MACE-MPA-0 (machine-learned potential) predicts that FeLa (R3̄m, No. 166) has a formation energy of 0.02 eV per atom.
r²SCAN gives mitrofanovite Pt3Te4 (R-3m) (remark: doubtful: two programs disagree under PBEsol) a formation energy of -0.43 eV per atom.
PBEsol+D3(BJ) predicts that Cs2As2P (Fmmm) has a formation energy of -0.52 eV per atom.
LDA gives In₃Hf₂Mg (P4/mmm, No. 123) a formation energy of -0.19 eV per atom.
r²SCAN predicts that Nb₂Ta₂CN₃ (P3̄m1, No. 164) has a formation energy of -0.97 eV per atom.
SOGGA11 gives SnAl₂IBr₅ (P1, No. 1) (remark: doubtful: it includes the strain energy of another functional's geometry) a formation energy of -0.80 eV per atom.
MACE-MPA-0 (machine-learned potential) gives FeRu4Co4Ni (P4/m) a formation energy of 0.21 eV per atom.
vdW-DF3-opt2 gives Ta₂ZrN₄ (Cmcm, No. 63) a formation energy of -1.46 eV per atom.
PBEsol gives Sn₃Pt₂ (R3̄c, No. 167) a formation energy of -0.47 eV per atom.
MACE-MPA-0 (machine-learned potential) predicts that ReMo₄S₉Te (Cm, No. 8) (remark: doubtful: it includes the strain energy of another functional's geometry) has a formation energy of -0.70 eV per atom.
PBEsol predicts that Ni₂Co₂W₃NbGe₄ (Pm, No. 6) has a formation energy of -0.20 eV per atom.
r2SCAN+D3(BJ) predicts that Pt₃Ba₂ (Cmce, No. 64) has a formation energy of -0.88 eV per atom.
MACE-MPA-0 (machine-learned potential) predicts that Ti2GeO6 (C2/c) has a formation energy of -2.71 eV per atom.
PBEsol predicts that InPd₂La₃Mg₃ (P6̄2m, No. 189) has a formation energy of -0.52 eV per atom.
PET-OMat-S (machine-learned potential) gives AgGaSTe (I212121) a formation energy of -0.37 eV per atom.
r²SCAN predicts that GaInZn (C2/m, No. 12) (remark: doubtful: it includes the strain energy of another functional's geometry) has a formation energy of 0.06 eV per atom.